DFT results

| compound | symmetry | system | functional | remark | result |
|---|---|---|---|---|---|
| CdHg2Se2Te | Imm2 | on the lattice of CdPb2Se2Te | DFT-PBEsol | - | mean distance to the nearest neighbour 2.893 Å; mean distance from the Hg site to its 6 nearest neighbours 3.058 Å |
| ordered In0.5Ga0.5N | P3m1 | -1.5% (11-20) biaxial strain | DFT (r2SCAN) | - | mean electron effective mass 0.09 electron masses |
| ordered Hg0.5Zn0.5Se | R3m | +1% (0001) biaxial strain | DFT-PBEsol | without LO-TO splitting | highest zone-center phonon frequency 209 cm⁻¹ |
| Hf3 Mo3 N8 Nb2 | Pm | [100] axis strained by +3%, remaining dimensions unchanged | DFT (r2SCAN) | - | density of states within about 0.4 eV of the Fermi level 0.396 states/eV per atom |
| Al2 As5 Ga5 P2 | R3m | [1-100] axis strained by +3%, remaining dimensions unchanged | PET-MAD-S 1.6+D3(BJ) (machine-learned potential) | - | energy relative to the unstrained cell 7.815 meV/atom; uniaxial stress, positive in tension 3.793 GPa |
| Mg2 Sb2 Sr1 | P-3m1 | - | DFT-PBE | - | elastic constant C33 65.02 GPa; elastic constant C44 26.77 GPa |
| As4 B2 Ba3 | P212121 | -1% (010) biaxial strain | DFT-PBEsol | - | lattice constant a 4.719 Å; lattice constant b 13.60 Å; lattice constant c 16.72 Å; density 4.540 g/cm³; mean distance to the nearest neighbour 2.296 Å; shortest distance from As to its first shell of neighbours 1.862 Å |
| Be1 Cd5 Se6 | P-3m1 | - | DFT-PBEsol | - | density 6.917 g/cm³; mean distance to the nearest neighbour 2.732 Å; lattice constant a 3.872 Å; lattice constant c 19.32 Å; mean distance from the Be site to its 6 nearest neighbours 2.572 Å |
| ordered Hf0.5Zr0.5MoN2 | Pmm2 | - | LAK | - | density of states within about 0.2 eV of the Fermi level 0.496 states/eV per atom |
| F3 Fe1 Li1 | Cmc21 | +2.4% (001) biaxial strain | DFT (LDA) | - | net magnetic moment 0.00 μB per atom |
| magnesite (magnesium carbonate) | R-3c | +2% (0001) biaxial strain | optB88-vdW | - | lowest optical phonon at the zone centre (negative if imaginary) 210.9 cm⁻¹ |
| beta′-AgZn | Pm-3m | +2% uniaxial strain along [111], other dimensions held | DFT-PBEsol | - | density of states within about 0.2 eV of the Fermi level 0.246 states/eV per atom; mean Fermi velocity 14.51 10⁵ m/s; energy relative to the unstrained cell 3.873 meV/atom; uniaxial stress, positive in tension 3.925 GPa |
| La2 Mn1 O6 Ti1 | Fm-3m | - | MACE-MPA-0 (machine-learned potential) | - | volume 12.8 Å³ per atom |
| Ge1 Hg1 Sb2 | R3m | - | DFT-PBEsol | - | formation energy 0.16 eV per atom |
| O9 Sr3 Ti2 Zr1 | P-3m1 | +0.75% [11-20]/[0001] shear strain | hybrid DFT (HSE06) | - | calculated band gap 3.72 eV |
| ordered Ba2AsCl0.2Br0.8 | R-3m | - | DFT-PBE | - | volume 40.1 Å³ per atom |